{"compound": "Nb2PtSe2S4", "space_group": "C2/m", "system": "at 600 K", "method": "r2SCAN+rVV10", "median vg of heat-carrying phonons along the direction of lowest κ [km s⁻¹]": 1.1, "median relaxation time of heat-carrying phonons along the lowest-κ direction [ps]": 34}
{"compound": "Mg2HgCdS4", "space_group": "I-42m", "system": "at 300 K", "method": "r²SCAN", "median speed of heat-carrying phonons along the highest-κ direction [km s⁻¹]": 2.1, "κ-weighted median phonon lifetime for transport along the most conductive direction [ps]": 5.4}
{"compound": "TlFeSe2", "space_group": "C2/m, #12", "system": "at 300 K", "method": "r2SCAN+rVV10", "median vg of heat-carrying phonons along the direction of lowest κ [km s⁻¹]": 0.75, "median relaxation time of heat-carrying phonons along the lowest-κ direction [ps]": 7.5}
{"compound": "α-Na2PtO3", "space_group": "C2/c, #15", "system": "at 600 K", "method": "r²SCAN", "median vg of heat-carrying phonons along the direction of lowest κ [km s⁻¹]": 1.7, "median relaxation time of heat-carrying phonons along the lowest-κ direction [ps]": 7.0}